B3LYP-D4/C-PCM gives the second transition state in the aqueous cleavage of the Si-Si bond of Si(NH2)3-SiH3 (a cluster model of silicon-rich nitride) by HF (3 further explicit waters, etchant at 1 mol/L, associative path; at this point: 2 H transfers) a Si–Si_LG distance (LG: leaving group) of 2.360 Å and an imaginary frequency magnitude of 562 cm^-1.
harmonic transition-state theory on optB88-vdW//rev-vdW-DF2 predicts that the dissociation step *HCOOH → *HCO + *OH on F/Mo(110) with 10.7 F atoms per nm² already on the surface (slab area 1.12 × 10⁻¹⁴ cm² per cell) (remark: the same calculation in rev-vdW-DF2 missed its lab check on clean surfaces' barriers; the layer rearranges into a higher form than its reference, and a lower one may exist; the layer has a lower arrangement that the search missed; the barrier may be too high, as the path starts above the reactants' lowest state) has a log10 k_fwd (s⁻¹) at 200 °C of 8.2, a log10 k_fwd (s⁻¹) at 300 °C of 9.0, a log10 k_fwd (s⁻¹) at 400 °C of 9.6 and a log10 of the site-normalized backward rate constant in s⁻¹ at unit coverages, 300 °C of -4.9.
rev-vdW-DF2//r2SCAN+rVV10 gives the reaction InCl(g) → InCl* (adsorption of a growth species) on H-capped (2×2) GaP(001) (one H on each dimer, 1.18 nm² cell) (remark: not checked against measurements) an adsorption energy (negative if bound) of -0.77 eV.
r2SCAN with semicore states predicts that a Ga atom (bonded to 6 O at 1.89 to 2.10 Å) in amorphous In-Ga-Zn oxide (In:Ga:Zn = 2:1:2) (defect-free, quenched sample 4) (remark: such values missed their lab check; a learned potential made the glass; the sign means little, as η is near 1) has a ⁷¹Ga QCC (C_Q) of 15.4 MHz.
HSE06 predicts that a vanadium substitutional on B in h-BN (P6₃/mmc, #194) has a V–N nearest-neighbour bond length for charge +2 of 1.72 Å, an off-center distance of the V dopant, charge state +2 of 0.88 Å, a V–N nearest-neighbour bond length for charge +1 of 1.78 Å, an off-center distance of the V dopant, charge state +1 of 1.01 Å, a V–N nearest-neighbour bond length for charge 0 of 1.85 Å and an off-center distance of the V dopant, charge state 0 of 1.12 Å.
LC-ωPBE-D3(BJ)/SMD//B3LYP-D4 with no outer waters and a literature proton hydration energy predicts that the aqueous equilibrium [FeCl3(H2O)2]⁻ ⇌ [FeCl3(OH)]²⁻ + H2O + H⁺ (remark: the same calculation in ωB97M-V/SMD missed its lab check; the method's mean absolute error on like measurements is 4.1 log units) has an acid dissociation exponent at 25 °C of 11.6.
r2SCAN+rVV10 gives the reaction O-Hf(C5H5)(NMe2)2* + H2O → O-Hf(C5H5)(NMe2)(OH)* + HNMe2 (co-reactant's ligand exchange; following O-H* + HfCp(NMe2)3 → O-Hf(C5H5)(NMe2)2* + HNMe2; the grafted Hf is bonded to two O and one OH of the surface) on hydroxylated monoclinic HfO2(001), with 7.6 bridging OH per nm² (1.06 nm² cell) a ZPE(TS) − ZPE(adsorbed state) of -0.01 eV, a zero-point energy correction to the transition-state energy relative to the separated reactants of 0.11 eV, a zero-point energy correction to the adsorption energy before reaction of 0.12 eV and a ΔZPE of reaction (separated reactants → separated products) of 0.04 eV.
HSE06 gives regular O atom near the a-Al₂O₃/a-InGaZn₄O₇ interface (1.0 Å into the amorphous InGaZn4O7 from interface 1, total charge +1, reaction: among the atoms of O-H, a step that breaks Zn-O and O-H and forms In-O and O-H) (remark: one path at one site in one model; a more direct path may be much lower; not checked against measurements) an Ea,fwd of 0.75 eV and an ETS − EFS of 0.06 eV.
DD-PBE0 on HSE06 geometries gives a Si vacancy in 3C-SiC (F4̄3m, #216) (3C polytype, charge +1, spin 1/2, about C2v symmetry, nucleus: Si with 4 C at 1.85 to 1.90 Å, 1.85 Å from the atom with the most spin, mean of 6 alike) (remark: a lower, rearranged state exists; the state is in doubt; may be spin-contaminated; the isotropic part lacks core polarization) a Si-29 contact hyperfine constant of 25.3 MHz and an anisotropic ²⁹Si hyperfine constant b (A∥ = a + 2b) of 0.75 MHz.
optB88-vdW//rev-vdW-DF2 predicts that the reaction CoO(iPr-amd)* → CoO* + iPr-amd* on Co(0001) (iPr-amd: N,N'-diisopropylacetamidinate) (remark: this method puts whole depositions too far uphill) has an energy of reaction with all species adsorbed separately of 0.64 eV.
HSE06 gives a Si vacancy near the interface of SiO2 on the polar faces of 4H-SiC (model 4) (in 4H-SiC at a depth of 3.8 Å from its C-face (0001̄) interface with SiO₂ (no. 2), 4 C in the site's first shell) (remark: one site in one model; the defect moves or rebonds away from this site) a total spin moment in charge state +2 of 0.00 Bohr magnetons and a shortest C-C distance across the vacancy in charge state +2 of 1.51 Å.
ωB97M-V//ωB97X-D3(BJ) predicts that the gas-phase dissociation C4F10⁺ → n-C3F7⁺ + CF3 (parent molecule: decafluorobutane) (remark: not checked against measurements) has a fragmentation energy at 0 K of 0.95 eV.